Computed values

Formula	Symmetry	Theory	in-plane hole effective mass [mₑ]	m*_DOS,h [mₑ]	Effective density of states in the valence band at 300 K [cm^-3]	Valence-band separation Ev1 − Ev2 within the VBM spin channel [eV]	Absolute energy difference between the majority- and minority-spin VBMs [eV]
Mn5(TeO3)4Cl2	P21/c	r²SCAN+U+rVV10	8.0	6.1	3.8e+20	0.00	0.32
SrIn2UBr8	P-1, no. 2	r²SCAN+U	4.2	4.7	2.6e+20	0.25	0.01
AgCu5Cl12	P-1, no. 2	r²SCAN+rVV10	1.2	1.9	6.4e+19	0.11	0.12
CrSbS3	P2_1/m, no. 11	r²SCAN+rVV10	0.94	0.81	1.8e+19	0.96	0.08
VO(OH)2	C2/c, no. 15	r²SCAN+U+rVV10	6.9	9.1	6.9e+20	0.00	1.69
InCmBr6	C2	r²SCAN+rVV10	4.6	1.6	5.3e+19	0.07	0.26
Np2VCl8	C2/m, no. 12	r²SCAN+U+rVV10	5.7	10	8.2e+20	0.00	0.16
LiV2F10·2H2O	P1	r²SCAN+U+rVV10	6.4	6.5	4.1e+20	2.14	2.23
SrPuO2(TeO3)2	C2/m, no. 12	r²SCAN+rVV10	15	11	9.4e+20	0.15	0.38
CrCl3	C2/m, no. 12	r²SCAN+U+rVV10	3.3	2.8	1.2e+20	0.07	0.47
V3SI3Br4	Cm, no. 8	r²SCAN+U+rVV10	1.6	2.4	9.6e+19	0.00	0.12
V3OF11	P2_1, no. 4	r²SCAN+U+rVV10	7.8	19	2.2e+21	0.00	0.00
CoH2Br2	C2/m, no. 12	r²SCAN+U+rVV10	1.6	5.1	2.9e+20	0.00	0.51
GdInBr6	C2	r²SCAN+rVV10	4.1	2.4	9.2e+19	0.09	0.05
PaSe2BrCl	P-1, no. 2	r²SCAN+rVV10	3.0	4.9	2.7e+20	0.35	1.53
IrO(Se2O5)(SeO3)	Cc, no. 9	r²SCAN+rVV10	4.2	7.0	4.6e+20	0.00	0.03